Simulation summary

At the DFT (r2SCAN) level, tin at the lead position (site 3 of 4) in Pb4SeTe3 in Pm (substituted fraction x = 1/16) shows a substitution energy E_sub of 0.5 eV.